DFT results

| crystal | case | method | remark | smallest bonded Pt–C distance [Å] | Pt-C bond length (max) [Å] | smallest r(Pt–Ru) to a substrate atom [Å] | length of the longest bond from platinum to surface ruthenium [Å] | height above the topmost non-hydrogen atom of the adsorbate-free surface [Å] |
|---|---|---|---|---|---|---|---|---|
| (2×2)-O/Ru(0001) (0.25 ML, hcp hollow) | Pt atom (in C8H13Pt; bonded to 7 C, and to 2 Ru of the surface) of the adsorbed product of the step Pt(MeCp)Me3 → Pt(MeCp)Me2* + Me*, coverage 0.99 × 10¹⁴ cm⁻² | r2SCAN+rVV10 | the product may have lower forms | 2.08 | 2.44 | 2.76 | 2.79 | 1.4 |